Calculated properties

Task: estimate the r2SCAN result for an O atom (bonded to 3 In; to 4 In without the defect; 3.60 Å from the defect) at an O vacancy (charge 0; the missing O was bonded to 3 In and 1 Zn; nearest metals In at 1.5 Å, In at 2.0 Å, Zn at 2.8 Å, In at 2.8 Å and In at 3.3 Å) in low-density non-crystalline InGaZnO4 (mass density 5.24 g/cm³) (remark: not checked against measurements; a learned potential made the glass; with the core hole its sign may differ).
Answer: initial-state O 1s core-level binding energy shift relative to the O average in the defect-free film -0.17 eV and O 1s binding energy shift without final-state effects, relative to the same atom in the absence of the defect -0.11 eV